Formula	Case	Theory	Remark	Molecular adsorption energy (negative if bound) [eV]
bare Si0.5Ge0.5(100), with buckled dimers (p(2×2))	BCl3 adsorbed, 1.22 nm² cell	HSE06-D3(BJ)//r²SCAN+rVV10	not checked against measurements; one random arrangement of the alloy	-0.57